1. clean (0001) facet of Ru, tetrakis(dimethylamido)titanium adsorbed on a full inhibitor layer of aniline (bound by aniline → C6H6N* + ½ H2; 1.9 per nm²), lateral cell area 1.57 nm², under 10 Pa of gas: transition-state theory on optB88-vdW//r²SCAN+rVV10 (remark: not checked against measurements; with estimated vibrations) log10 of the equilibrium fractional coverage by the intact molecule, ignoring reactions (250 °C) -5.1
2. clean (110) facet of W, WCl5 adsorbed on a full inhibitor layer of butanethiol (bound by BuSH → C4H9* + S* + ½ H2; 2.7 per nm²), lateral cell area 1.48 nm², under 10 Pa of gas: transition-state theory on r²SCAN+rVV10 (remark: not checked against measurements; it binds more strongly between the inhibitors; the adsorbed precursor is ionized, so this holds only at about one per cell; with estimated vibrations) log10 of the equilibrium fractional coverage by the intact molecule, ignoring reactions (400 °C) -2.5
3. TiN (100), bare, ethanethiol adsorbed, lateral cell area 1.16 nm², under 10 Pa of gas: transition-state theory on r²SCAN+rVV10 (remark: not checked against measurements) log10 of the equilibrium fractional coverage by the intact molecule, ignoring reactions (250 °C) -4.8
4. clean (110) facet of Mo, tetrakis(dimethylamido)hafnium adsorbed on a full inhibitor layer of aniline (bound by aniline → C6H6N* + ½ H2; 2.6 per nm²), less one molecule per cell,, lateral cell area 1.54 nm², under 10 Pa of gas: transition-state theory on r²SCAN+rVV10 (remark: not checked against measurements; with estimated vibrations) log10 of the equilibrium fractional coverage by the intact molecule, ignoring reactions (250 °C) -5.4
5. β-Si3N4(0001) with 6.0 OH and 6.0 NH per nm², (1,3-cyclohexadiene)(p-cymene)ruthenium adsorbed, 1.50 nm² cell, gas at 10 Pa: transition-state theory on rev-vdW-DF2//r²SCAN+rVV10 (remark: not checked against measurements; the slab has a lower form) log10 of the equilibrium fractional coverage by the intact molecule, ignoring reactions (250 °C) -8.8
6. amorphous SiO2 with a methylated surface, used as a model of SiOCH, having 2.8 Si-CH3 and 1.4 OH per square nanometer, bis(ethylcyclopentadienyl)ruthenium adsorbed on a full inhibitor layer of pivalic acid (bound by tBuCOOH + OH* → C5H9O2* + H2O; 0.7 per nm²), lateral cell area 1.45 nm², under 10 Pa of gas: transition-state theory on HSE06-D3(BJ)//r²SCAN+rVV10 (remark: not checked against measurements; one patch of a glass that a learned potential made; the slab may have a lower form; with estimated vibrations) log10 of the equilibrium fractional coverage by the intact molecule, ignoring reactions (250 °C) -7.1
7. amorphous InGaZnO4 with 6.9×10¹⁴ OH/cm², butanethiol adsorbed, lateral cell area 1.16 nm², under 10 Pa of gas: transition-state theory on ωB97M-V//r²SCAN+rVV10 (remark: not checked against measurements; one patch of a glass that a learned potential made; the slab has a lower form) log10 of the equilibrium fractional coverage by the intact molecule, ignoring reactions (250 °C) -5.6
8. m-ZrO2(-111) hydroxylated with 4.5 bridging OH nm⁻², MoO2Cl2 adsorbed on a full inhibitor layer of ethanol (bound by EtOH + OH* → C2H5O* + H2O; 4.5 per nm²), lateral cell area 1.33 nm², under 10 Pa of gas: transition-state theory on ωB97M-V//r²SCAN+rVV10 (remark: not checked against measurements; with estimated vibrations) log10 of the equilibrium fractional coverage by the intact molecule, ignoring reactions (400 °C) 0.0